DFT results

| formula | system | method | remark | d_min(Zn-Ru) at the Zn solute [Å] | d_min(Zn-C) at the Zn solute [Å] | net atomic charge of the Zn solute (Bader) [e] | Voronoi volume of the Zn solute [Å³] |
|---|---|---|---|---|---|---|---|
| Zn impurity at the coincidence-matched Ru(0001)/bilayer-graphene heterointerface | lowest-energy site, 1 solute per 0.82 nm², 13:16 surface-cell match, 13.9° rotation, graphene strained -1% and -1% | r²SCAN+rVV10 | an idealized interface, with no sites tried inside the graphene | 2.62 | 2.98 | 0.31 | 14.9 |